| compound | case | functional | remark | result |
|---|---|---|---|---|
| subsurface interstitial P under the W(100) surface | 1.2 P atoms/nm², most stable site 2.15 to 4.3 Å deep | BEEF-vdW on rescaled rev-vdW-DF2 geometries | the same calculation in rev-vdW-DF2 missed its lab check on pure metals; metastable, as a structure with a displaced host atom lies over 1 eV lower | ΔE$_{abs}$ for PH$_3$(g) → P(abs) + 3/2 H$_2$(g) (negative if exothermic) 4.80 eV; energy referenced to phosphorus adsorbed on the surface 8.15 eV |
| subsurface interstitial N under the Si-terminated PtSi(011) surface | axes b < a < c, 1.3 N atoms/nm², most stable site up to 2.37 Å deep | RPBE on rescaled rev-vdW-DF2 geometries | the same calculation in rev-vdW-DF2 missed its lab check on pure metals; a whole plane shifted sideways, so it may depend on the slab's size | ΔE$_{abs}$ for NH$_3$(g) → N(abs) + 3/2 H$_2$(g) (negative if exothermic) 2.36 eV |
| subsurface interstitial P under the Ir(100) surface | 1.7 P atoms/nm², most stable site 2.15 to 4.3 Å deep | r2SCAN+rVV10 on rescaled rev-vdW-DF2 geometries | the same calculation in rev-vdW-DF2 missed its lab check on pure metals; the real surface reconstructs, unlike this one; a host atom moved far off its site | ΔE$_{abs}$ for PH$_3$(g) → P(abs) + 3/2 H$_2$(g) (negative if exothermic) 1.50 eV |
| subsurface interstitial O under the Ni-terminated δ-Ni2Si(100) surface | axes b < a < c, 1.9 O atoms/nm², most stable site up to 2.15 Å deep | BEEF-vdW on rescaled rev-vdW-DF2 geometries | the same calculation in rev-vdW-DF2 missed its lab check on pure metals; the clean slab may be magnetic; a whole plane shifted sideways, so it may depend on the slab's size | E$_{abs}$ (O reference: H$_2$O(g) − H$_2$(g), exothermic if < 0) 2.17 eV |
| interstitial B in the subsurface of Si-terminated tetragonal WSi$_2$(112) | 1.2 B atoms/nm², most stable site 2.15 to 4.3 Å deep | RPBE on rescaled rev-vdW-DF2 geometries | the same calculation in rev-vdW-DF2 missed its lab check on pure metals | ΔE$_{abs}$ for BH$_3$(g) → B(abs) + 3/2 H$_2$(g) (negative if exothermic) 0.10 eV |
| interstitial Cl in the Ru(10$\bar{1}$0) subsurface | 1.4 Cl atoms/nm², most stable site 2.15 to 4.3 Å deep | BEEF-vdW on rescaled rev-vdW-DF2 geometries | the same calculation in rev-vdW-DF2 missed its lab check on pure metals; metastable, as a structure with a displaced host atom lies over 1 eV lower | absorption energy of chlorine with respect to gaseous HCl minus half a molecule of H$_2$ (negative values are exothermic) 7.20 eV; energy referenced to chlorine adsorbed on the surface 8.73 eV |
| subsurface interstitial O under the Al-terminated NiAl(100) surface | 1.5 O atoms/nm², most stable site up to 2.15 Å deep | r2SCAN+rVV10 on rescaled rev-vdW-DF2 geometries | the same calculation in rev-vdW-DF2 missed its lab check on pure metals; the clean slab may be magnetic | E$_{abs}$ (O reference: H$_2$O(g) − H$_2$(g), exothermic if < 0) 1.01 eV |
| interstitial P in the subsurface of Al/Ru-terminated RuAl(110) | 1.3 P atoms/nm², most stable site 2.15 to 4.3 Å deep | BEEF-vdW on rescaled rev-vdW-DF2 geometries | the same calculation in rev-vdW-DF2 missed its lab check on pure metals; a host atom moved far off its site; metastable, as a structure with a displaced host atom lies lower | ΔE$_{abs}$ for PH$_3$(g) → P(abs) + 3/2 H$_2$(g) (negative if exothermic) 1.70 eV; energy referenced to phosphorus adsorbed on the surface 3.62 eV |
| subsurface interstitial B under the Al/Co-terminated CoAl(110) surface | 1.5 B atoms/nm², most stable site 2.15 to 4.3 Å deep | BEEF-vdW on rescaled rev-vdW-DF2 geometries | the same calculation in rev-vdW-DF2 missed its lab check on pure metals; a whole plane shifted sideways, so it may depend on the slab's size | ΔE$_{abs}$ for BH$_3$(g) → B(abs) + 3/2 H$_2$(g) (negative if exothermic) 1.71 eV; energy referenced to boron adsorbed on the surface 2.39 eV |
| interstitial F in the subsurface of Co/Si-terminated CoSi$_2$(110) | 1.2 F atoms/nm², most stable site 2.15 to 4.3 Å deep | RPBE on rescaled rev-vdW-DF2 geometries | the same calculation in rev-vdW-DF2 missed its lab check on pure metals | absorption energy of fluorine with respect to gaseous HF minus half a molecule of H$_2$ (negative values are exothermic) 2.78 eV; energy referenced to fluorine adsorbed on the surface 3.78 eV |